Simulation summary

Q: What does r2SCAN give for Pd₅Rh(110) (P4/mmm) (7.7 Å film) (remark: doubtful)?
A: The electronic density of states near the Fermi level (within about 0.2 eV) is 1.924 states/eV per atom.

Q: What does HSE06 give for In₂LaRh(001) (Cmcm) (11.9 Å film)?
A: The electronic density of states near the Fermi level (within about 0.2 eV) is 0.525 states/eV per atom.

Q: What does optB88-vdW give for a sheet of HfTiTe4 (P2/m) (3 layers)?
A: The electronic density of states near the Fermi level (within about 0.2 eV) is 0.319 states/eV per atom.

Q: What does PBEsol give for CuFe₂Pd₆(100) (Fmmm) (7.8 Å film)?
A: The electronic density of states near the Fermi level (within about 0.2 eV) is 0.726 states/eV per atom, the spin polarisation in the vicinity of the Fermi level is -47.95 % and the maximum site-projected spin moment is 3.286 μB.

Task: estimate the TASK result for CuFePd₂ (I4/mmm).
Answer: electronic density of states near the Fermi level (within about 0.2 eV) 0.356 states/eV per atom, avg. Fermi velocity vF 6.090 10⁵ m/s, spin polarisation in the vicinity of the Fermi level -44.41 % and maximum site-projected spin moment 3.554 μB

Q: What does LDA give for Ga₂MgTi₂ (P4/mbm)?
A: The electronic density of states near the Fermi level (within about 0.2 eV) is 0.631 states/eV per atom.

Task: estimate the r2SCAN+D3(BJ) result for SbP (antimony phosphide) (P1̄).
Answer: electronic density of states near the Fermi level (within about 0.2 eV) 0.170 states/eV per atom and avg. Fermi velocity vF 10.01 10⁵ m/s

Q: What does r2SCAN give for the (11-20) surface of Co2AgAl4 (R-3m) (4.2 Å film)?
A: The electronic density of states near the Fermi level (within about 0.2 eV) is 0.559 states/eV per atom, the spin polarisation in the vicinity of the Fermi level is 4.03 % and the maximum site-projected spin moment is 1.706 μB.

Task: estimate the HSE06 result for Y5NiAu4 (P4/mmm).
Answer: electronic density of states near the Fermi level (within about 0.2 eV) 0.512 states/eV per atom

Task: estimate the r2SCAN+D3(BJ) result for a nanosheet of MoNbSe₄ (C2/m) (2 layers).
Answer: electronic density of states near the Fermi level (within about 0.2 eV) 0.536 states/eV per atom

Q: What does PBEsol give for Al₂NbTa₂(100) (P4/mbm) (13.9 Å film)?
A: The electronic density of states near the Fermi level (within about 0.2 eV) is 0.632 states/eV per atom.

Task: estimate the PBEsol result for Mg₅Pd₂Sr (Immm).
Answer: electronic density of states near the Fermi level (within about 0.2 eV) 0.512 states/eV per atom